Calculated properties

Au2InGa2 (P6_3/mmc, #194), [0001] axis strained uniaxially by +3%
functional: CHGNet 0.3.0 (machine-learned potential)
volume: 21.1 Å³ per atom

Mg2HgSe2Te (Cm, #8)
functional: optPBE-vdW
remark: doubtful
hole mass (harmonic mean over directions): 0.314 m_e

SiH4 (C2/c, #15)
functional: SCAN
onset of strong absorption (10 per μm): 7.361 eV
reflectance at 589 nm: 4.939 %
refractive index at 589 nm: 1.571
extinction coefficient at 589 nm: 0.000
refractive index at 193 nm: 1.972
extinction coefficient at 193 nm: 0.000

ZrPtGe4 (P2/m, #10)
functional: r²SCAN
remark: doubtful: it relaxed to a cell whose proportions differ from the given one's by over 8%
density of states within about 0.2 eV of the Fermi level: 0.467 states/eV per atom